First-principles data

| compound | space group | theory | result |
|---|---|---|---|
| Al2MgO16Si6 | P1, No. 1 | r²SCAN | electron mass (at 30° from [1−10]) 0.54 m_e; electron mass (at 20° from [111]) 0.56 m_e; electron mass (at 18° from [01−1]) 0.58 m_e |
| palladium bismuth phosphide Pd7BiP2 | I4/mmm, No. 139 | r²SCAN | electrons per atom (filled shells, Pd 4d) 9.2; band centre from the Fermi level (filled shells, Pd 4d) -3.40 eV; electrons per atom (filled shells, Bi 6s) 1.8; band centre from the Fermi level (filled shells, Bi 6s) -11.22 eV; electrons per atom (filled shells, Bi 6p) 3.1; band centre from the Fermi level (filled shells, Bi 6p) -4.21 eV |
| Ti-Ni-Pd-Sn compound Ti2NiPdSn2 | Pm, No. 6 | r²SCAN | elastic constant (C11) 219 GPa; elastic constant (C12) 94.2 GPa; elastic constant (C13) 88.7 GPa; elastic constant (C22) 217 GPa; elastic constant (C23) 89.0 GPa; elastic constant (C33) 225 GPa |
| titanium gold carbide Ti3AuC | Cmcm, No. 63 | r²SCAN | electrons per atom (filled shells, Ti 3d) 2.8; band centre from the Fermi level (filled shells, Ti 3d) -1.99 eV; electrons per atom (filled shells, Au 5d) 9.5; band centre from the Fermi level (filled shells, Au 5d) -5.45 eV; electrons per atom (filled shells, C 2p) 3.4; band centre from the Fermi level (filled shells, C 2p) -3.47 eV |
| Ba-Ag-Zn compound BaAg2Zn | R3m, No. 160 | r²SCAN | states at the Fermi level 0.50 per eV per atom |
| Tl2Ni(H2P2O7)2·2H2O | P-1, No. 2 | r²SCAN+U+rVV10 | mean electron effective mass 4.90 electron masses |
| Ru-Rh compound RuRh | P-3m1, No. 164 | r²SCAN | unscreened plasma energy of free electrons 7.53 eV; least unscreened plasma energy over polarisations 6.36 eV; lowest plasmon 10.03 eV; plasmonic quality −ε1/ε2 at 633 nm 0.16; sunlight absorbed by an opaque piece 25 %; daylight through a 10 nm film 7 % |
| BiIn2Se4 | P4/nnc | HSE | calculated band gap 2.29 eV |
| Ba2AgGe3 | Fddd | r²SCAN | states at the Fermi level 0.060 per eV per atom |
| BiFeIO6 | P-31c, No. 163 | r²SCAN | calculated least direct gap 0.74 eV; calculated band gap with spin-orbit coupling 0.46 eV |
| AsNaO5V | P21/c, No. 14 | r²SCAN+U | electrons per atom (filled shells, O 2p) 4.9; band centre from the valence band top (filled shells, O 2p) -3.63 eV |
| thallium palladium chloride TlPdCl6 | C2/m, No. 12 | r²SCAN+rVV10 | mean electron effective mass 3.20 electron masses |
| Co4Ir | I4/m | r²SCAN | bulk modulus 218 GPa |
| La-Mg-Pd-Sn compound LaMgPdSn2 | I-4m2, No. 119 | r²SCAN | states at Fermi level with spin-orbit coupling 0.26 per eV per atom |
| C5H8O7P2S2 | C2/c, No. 15 | r²SCAN+rVV10 shifted to the HSE06 gap | onset of direct absorption at 1 per μm 4.27 eV; calculated onset above band gap 0.06 eV; onset of direct absorption at 10 per μm 4.30 eV; direct absorption at 589 nm 0.00 per μm; efficiency of an ideal solar cell 0.5 μm thick by direct absorption 0.0 % |
| K2CeAcTe4 | P2/m | r²SCAN+rVV10 shifted to the HSE06 gap | refractive index at 589 nm (perpendicular to the ab plane) 2.28; refractive index at 589 nm (along b) 2.43; refractive index at 589 nm (along a) 2.43 |